First-principles data

Q: What does LAK on r²SCAN geometries give for a Ga atom (bonded to 4 O; 2.56 Å from the defect) at interstitial H (charge -1; as a hydroxyl; nearest metals Zn at 2.5 Å, Ga at 2.6 Å, Ga at 2.6 Å, Zn at 2.7 Å and In at 3.0 Å) in InGaZnO4 with an amorphous structure (remark: such values missed their lab check; a learned potential made the glass; it may ionize in a larger cell; metals trap two of the electrons, and in HSE06 such forms are almost never as stable as charge +1; includes a lasting rearrangement of the glass)?
A: The ⁷¹Ga C_Q is 8.0 MHz.

Q: What does LAK on r²SCAN geometries give for a Ga atom (bonded to 4 O; to 5 O without the defect; 2.47 Å from the defect) at interstitial H (charge +1; as a hydroxyl; nearest metals Ga at 2.4 Å, Ga at 2.5 Å, Ga at 2.5 Å, Ga at 2.7 Å and Ga at 2.8 Å) in amorphous Ga2O3 (remark: such values missed their lab check; a learned potential made the glass)?
A: The ⁷¹Ga C_Q is 12.2 MHz.

Q: What does HSE06 on r²SCAN geometries give for a Ga atom (bonded to 6 O at 1.94 to 2.15 Å) in amorphous mixed oxide of indium, gallium and zinc in the atomic proportions 4:1:1 (defect-free, melt-quenched sample 4) (remark: such values missed their lab check; a learned potential made the glass)?
A: The ⁷¹Ga C_Q is 14.3 MHz.

Q: What does r²SCAN with semicore states give for a Ga atom (bonded to 5 O at 1.82 to 2.16 Å) in amorphous Ga-Zn oxide (Ga:Zn = 2:1) (defect-free, quenched sample 1) (remark: such values missed their lab check; a learned potential made the glass; the sign means little, as η is near 1)?
A: The ⁷¹Ga C_Q is -22.9 MHz.

Q: What does LAK on r²SCAN geometries give for a Ga atom (bonded to 4 O; 3.22 Å from the defect) at interstitial H (charge -1; as a hydroxyl; nearest metals Zn at 2.4 Å, Zn at 2.4 Å, Zn at 2.6 Å, In at 2.9 Å and In at 3.0 Å) in amorphous In-Ga-Zn oxide (In:Ga:Zn = 2:1:2) (remark: such values missed their lab check; a learned potential made the glass; it may ionize in a larger cell; metals trap two of the electrons, and in HSE06 such forms are almost never as stable as charge +1; includes a lasting rearrangement of the glass)?
A: The ⁷¹Ga C_Q is -21.1 MHz.

Q: What does HSE06 on r²SCAN geometries give for a Ga atom (bonded to 5 O; 2.96 Å from the defect) at an O vacancy (charge 0; the missing O was bonded to 2 In and 1 Ga; nearest metals Ga at 1.6 Å, In at 2.0 Å, In at 2.2 Å, Ga at 3.0 Å and In at 3.5 Å) in amorphous indium gallium oxide with an atomic In:Ga ratio of 3:1 (remark: such values missed their lab check; a learned potential made the glass)?
A: The ⁷¹Ga C_Q is 12.2 MHz.